4H-SiC, doped with 10^20.5 cm⁻³ Al, grown at 2200 °C with anion share 0.7 by r²SCAN → log₁₀ of the hole density in cm⁻³ 20.50, thermodynamic supersaturation -0.109 eV